| Formula | Case | Functional | Remark | Result |
|---|---|---|---|---|
| clean Si(001)-(2×1) under +3.0% biaxial strain | neutral Sn atom on Si's site, cell cross-section 2.51 nm² parallel to the surface | r2SCAN+rVV10 | this method missed its lab check | energy change on moving the atom from the ninth to the sixth layer -0.02 eV |
| H-covered Si(001)-2×1, strained by −3.0% in its plane | neutral Ga atom on Si's site, 2.22 nm² cell | RPBE//r2SCAN+rVV10 | r2SCAN+rVV10 missed its lab check | E_seg(9→6), negative if favourable 0 eV; segregation energy from the ninth atomic layer to the top atomic layer, with that site's H gone to the gas as ½ H2 (negative if favourable) -0.14 eV |
| clean Si(001)-(2×1) under +1.5% biaxial strain | neutral Bi atom on Si's site, cell cross-section 2.44 nm² parallel to the surface | r2SCAN+rVV10 | this method missed its lab check; the reference's carrier lies at the surface, so it depends on that one's depth | energy change on moving the atom from the ninth to the sixth layer -0.14 eV |